DFT results

We ran r2SCAN on AlN in the flat-layer P6_3/mmc-type hexagonal structure (planarity imposed), 16.7% of cation sites occupied by La (wz (0001) in-plane lattice, ε∥ = +3%, 1 SQS, Al40La8N48) (remark: not checked against measurements) and found that its energy above the wurtzite film is 301.1 meV per formula unit.
We ran r2SCAN on Al0.67Sc0.33N in the flat-layer P6_3/mmc-type hexagonal structure (planarity imposed), 16.7% of cation sites occupied by La (wz (0001) in-plane lattice, ε∥ = 0%, 1 SQS, Al24Sc16La8N48) (remark: not checked against measurements) and found that its energy above the wurtzite film is 256.9 meV per formula unit.
When layered hexagonal (held flat) AlN with Lu on 16.7% of the cation sites (clamped to the wurtzite phase's (0001) plane at -1% biaxial strain, one quasi-random Al40Lu8N48 cell) is calculated with PBEsol (remark: not checked against measurements), the energy above the wurtzite film is 413.8 meV per formula unit.
We ran PBEsol on GaN in the flat-layer P6_3/mmc-type hexagonal structure (planarity imposed), 16.7% of cation sites occupied by Gd (wz (0001) in-plane lattice, ε∥ = -2%, 1 SQS, Ga40Gd8N48) (remark: not checked against measurements) and found that its energy above the wurtzite film is 501.2 meV per formula unit.
We ran r²SCAN+rVV10 on AlN in the flat-layer P6_3/mmc-type hexagonal structure (planarity imposed), 33.3% of cation sites occupied by Gd (wz (0001) in-plane lattice, ε∥ = +2%, 1 SQS, Al32Gd16N48) (remark: not checked against measurements) and found that its energy above the wurtzite film is 281.1 meV per formula unit.
When Al0.75Sc0.25N in the flat-layer P6_3/mmc-type hexagonal structure (planarity imposed), 8.33% of cation sites occupied by Ga (wz (0001) in-plane lattice, ε∥ = +2%, 1 SQS, Al32Sc12Ga4N48) is calculated with HSE06 on r²SCAN+rVV10 geometries (remark: not checked against measurements), the energy above the wurtzite film is 181.6 meV per formula unit.
When layered hexagonal (held flat) AlN with Y on 16.7% of the cation sites (clamped to the wurtzite phase's (0001) plane at +3% biaxial strain, one quasi-random Al40Y8N48 cell) is calculated with r²SCAN+rVV10 (remark: not checked against measurements), the energy above the wurtzite film is 222.4 meV per formula unit.
We ran PBEsol on AlN in the flat-layer P6_3/mmc-type hexagonal structure (planarity imposed), 8.33% of cation sites occupied by Lu (wz (0001) in-plane lattice, ε∥ = -3%, 1 SQS, Al44Lu4N48) (remark: not checked against measurements) and found that its energy above the wurtzite film is 618.7 meV per formula unit.
We ran r²SCAN+rVV10 on ZnO in the flat-layer P6_3/mmc-type hexagonal structure (planarity imposed), 33.3% of cation sites occupied by Mg (wz (0001) in-plane lattice, ε∥ = +2%, 1 SQS, Zn32Mg16O48) (remark: not checked against measurements) and found that its energy above the wurtzite film is 97.6 meV per formula unit.
We ran HSE06 on r²SCAN+rVV10 geometries on AlN in the flat-layer P6_3/mmc-type hexagonal structure (planarity imposed), 33.3% of cation sites occupied by In (wz (0001) in-plane lattice, ε∥ = +3%, 1 SQS, Al32In16N48) (remark: not checked against measurements) and found that its energy above the wurtzite film is 334.6 meV per formula unit.
When layered hexagonal (held flat) AlN with La on 8.33% of the cation sites (clamped to the wurtzite phase's (0001) plane at -1% biaxial strain, one quasi-random Al44La4N48 cell) is calculated with LDA (remark: not checked against measurements), the energy above the wurtzite film is 488.4 meV per formula unit.
When layered hexagonal AlN co-doped with 8.33 cat% Ca and 8.33 cat% Si, held flat (wz (0001) in-plane lattice, ε∥ = 0%, 1 SQS, Al40Ca4Si4N48) is calculated with r²SCAN+rVV10 (remark: not checked against measurements), the energy above the wurtzite film is 467.5 meV per formula unit.
We ran r2SCAN on GaN in the flat-layer P6_3/mmc-type hexagonal structure (planarity imposed), 33.3% of cation sites occupied by In (wz (0001) in-plane lattice, ε∥ = +3%, 1 SQS, Ga32In16N48) (remark: not checked against measurements) and found that its energy above the wurtzite film is 381.4 meV per formula unit.
When ZnO in the flat-layer P6_3/mmc-type hexagonal structure (planarity imposed), 66.7% of cation sites occupied by Mg (wz (0001) in-plane lattice, ε∥ = +2%, 1 SQS, Mg32Zn16O48) is calculated with HSE06 on r²SCAN+rVV10 geometries (remark: not checked against measurements), the energy above the wurtzite film is 62.5 meV per formula unit.
When Al0.75Sc0.25N in the flat-layer P6_3/mmc-type hexagonal structure (planarity imposed), 8.33% of cation sites occupied by La (wz (0001) in-plane lattice, ε∥ = +3%, 1 SQS, Al32Sc12La4N48) is calculated with r²SCAN+rVV10 (remark: not checked against measurements), the energy above the wurtzite film is 176.5 meV per formula unit.
When layered hexagonal AlN co-doped with 8.33 cat% Zn and 8.33 cat% Si, held flat (wz (0001) in-plane lattice, ε∥ = +2%, 1 SQS, Al40Zn4Si4N48) is calculated with PBEsol (remark: not checked against measurements), the energy above the wurtzite film is 278.6 meV per formula unit.
We ran r²SCAN+rVV10 on GaN in the flat-layer P6_3/mmc-type hexagonal structure (planarity imposed), 8.33% of cation sites occupied by La (wz (0001) in-plane lattice, ε∥ = +3%, 1 SQS, Ga44La4N48) (remark: not checked against measurements) and found that its energy above the wurtzite film is 392.1 meV per formula unit.
When Al0.67Sc0.33N in the flat-layer P6_3/mmc-type hexagonal structure (planarity imposed), 8.33% of cation sites occupied by B (wz (0001) in-plane lattice, ε∥ = 0%, 1 SQS, Al28Sc16B4N48) is calculated with LDA (remark: not checked against measurements), the energy above the wurtzite film is 152.3 meV per formula unit.
We ran PBEsol on Al0.67Sc0.33N in the flat-layer P6_3/mmc-type hexagonal structure (planarity imposed), 8.33% of cation sites occupied by La (wz (0001) in-plane lattice, ε∥ = +3%, 1 SQS, Al28Sc16La4N48) (remark: not checked against measurements) and found that its energy above the wurtzite film is 112.0 meV per formula unit.
We ran LDA on GaN in the flat-layer P6_3/mmc-type hexagonal structure (planarity imposed), 33.3% of cation sites occupied by Sc (wz (0001) in-plane lattice, ε∥ = -1%, 1 SQS, Ga32Sc16N48) (remark: not checked against measurements) and found that its energy above the wurtzite film is 372.2 meV per formula unit.
When GaN in the flat-layer P6_3/mmc-type hexagonal structure (planarity imposed), 16.7% of cation sites occupied by Lu (wz (0001) in-plane lattice, ε∥ = +2%, 1 SQS, Ga40Lu8N48) is calculated with LDA (remark: not checked against measurements), the energy above the wurtzite film is 352.1 meV per formula unit.
We ran HSE06 on r²SCAN+rVV10 geometries on GaN in the flat-layer P6_3/mmc-type hexagonal structure (planarity imposed), 16.7% of cation sites occupied by B (wz (0001) in-plane lattice, ε∥ = -2%, 1 SQS, Ga40B8N48) (remark: not checked against measurements) and found that its energy above the wurtzite film is 427.7 meV per formula unit.
When layered hexagonal (held flat) AlN with Sc on 16.7% of the cation sites (clamped to the wurtzite phase's (0001) plane at -2% biaxial strain, one quasi-random Al40Sc8N48 cell) is calculated with HSE06 on r²SCAN+rVV10 geometries (remark: not checked against measurements), the energy above the wurtzite film is 487.8 meV per formula unit.
When AlN in the flat-layer P6_3/mmc-type hexagonal structure (planarity imposed), 8.33% of cation sites occupied by B (wz (0001) in-plane lattice, ε∥ = -2%, 1 SQS, Al44B4N48) is calculated with r²SCAN+rVV10 (remark: not checked against measurements), the energy above the wurtzite film is 527.3 meV per formula unit.
When GaN in the flat-layer P6_3/mmc-type hexagonal structure (planarity imposed), 16.7% of cation sites occupied by La (wz (0001) in-plane lattice, ε∥ = -1%, 1 SQS, Ga40La8N48) is calculated with r²SCAN+rVV10 (remark: not checked against measurements), the energy above the wurtzite film is 467.1 meV per formula unit.
We ran r2SCAN on Al0.75Sc0.25N in the flat-layer P6_3/mmc-type hexagonal structure (planarity imposed), 16.7% of cation sites occupied by La (wz (0001) in-plane lattice, ε∥ = -2%, 1 SQS, Al28Sc12La8N48) (remark: not checked against measurements) and found that its energy above the wurtzite film is 374.3 meV per formula unit.
We ran HSE06 on r²SCAN+rVV10 geometries on AlN in the flat-layer P6_3/mmc-type hexagonal structure (planarity imposed), 8.33% of cation sites occupied by Sc (wz (0001) in-plane lattice, ε∥ = -3%, 1 SQS, Al44Sc4N48) (remark: not checked against measurements) and found that its energy above the wurtzite film is 637.7 meV per formula unit.
When ZnO in the flat-layer P6_3/mmc-type hexagonal structure (planarity imposed), 50% of cation sites occupied by Mg (wz (0001) in-plane lattice, ε∥ = +3%, 1 SQS, Zn24Mg24O48) is calculated with r2SCAN (remark: not checked against measurements), the energy above the wurtzite film is 32.7 meV per formula unit.
When layered hexagonal (held flat) ZnO (clamped to the wurtzite phase's (0001) plane at -2% biaxial strain) is calculated with r²SCAN+rVV10 (remark: not checked against measurements), the energy above the wurtzite film is 385.1 meV per formula unit.
When AlN in the flat-layer P6_3/mmc-type hexagonal structure (planarity imposed), 50% of cation sites occupied by Sc (wz (0001) in-plane lattice, ε∥ = -2%, 1 SQS, Al24Sc24N48) is calculated with HSE06 on r²SCAN+rVV10 geometries (remark: not checked against measurements), the energy above the wurtzite film is 181.7 meV per formula unit.
We ran r²SCAN+rVV10 on GaN in the flat-layer P6_3/mmc-type hexagonal structure (planarity imposed), 33.3% of cation sites occupied by Y (wz (0001) in-plane lattice, ε∥ = +2%, 1 SQS, Ga32Y16N48) (remark: not checked against measurements) and found that its energy above the wurtzite film is 254.3 meV per formula unit.
We ran HSE06 on r²SCAN+rVV10 geometries on layered hexagonal (held flat) AlN with Gd on 16.7% of the cation sites (clamped to the wurtzite phase's (0001) plane at -2% biaxial strain, one quasi-random Al40Gd8N48 cell) (remark: not checked against measurements) and found that its energy above the wurtzite film is 542.8 meV per formula unit.